{"compound": "triclinic WSe6ICl6", "space_group": "#2", "system": "neutral selenium monovacancy (site 2 of 3), periodic cell with 28 atoms", "method": "r2SCAN+D3(BJ)", "mean radial displacement of the defect's first coordination shell (positive outward) [Å]": -0.646, "largest displacement magnitude among host-lattice atoms [Å]": 1.034}